Crystal; Symmetry; Case; Theory; Voronoi spin population of the atom [electrons]
monoclinic HfO2; P21/c, monoclinic; technetium substitutional on hafnium, charge +1, spin 1, about C1 symmetry, nucleus: Hf with 7 O at 2.03 to 2.24 Å, 3.41 Å from the atom with the most spin; PBEsol on HSE06 geometries; 0.006
4H-SiC; P63mc, hexagonal; cadmium substitutional on silicon, 4H polytype, charge 0, spin 1, on the hexagonal site of Si, about Cs symmetry, nucleus: C with 4 Si at 1.88 to 1.89 Å, 2.89 Å from the atom with the most spin; r2SCAN on HSE06 geometries; 0.049